Calculated properties

At the PBEsol level, MnNi$_{7}$ (Fm$\bar{3}$m) (under biaxial strain of -2.25% in the (001) plane) (remark: without LO-TO splitting) shows a top optical phonon of 326 cm-1.
According to PBEsol+SOC, ordered WSe$_{1.5}$Te$_{0.5}$ (P$\bar{6}$m2) (remark: doubtful) has a mean electron mass of 0.60 m_e.
According to r2SCAN+rVV10+SOC, YInGe2O7 (C2) has a calculated smallest direct gap of 3.646 eV.
At the r2SCAN+D3(BJ) level, Se$_{4}$Sn$_{3}$Te$_{2}$ (P$\bar{3}$m1) shows a lowest optical phonon at the zone centre (negative if imaginary) of 17.05 cm⁻¹.